First-principles data

compound; symmetry; functional; remark; crystallographic density D_x [g/cm^3]; ⟨d_NN⟩ [Å]; lattice parameter a [Å]; cell length c [Å]; mean Pb-site bond distance (CN = 6) [Å]
BaNi2Pb2O7; I4/mmm; r2SCAN meta-GGA; not the ground state; 8.093; 2.196; 4.298; 17.35; 2.142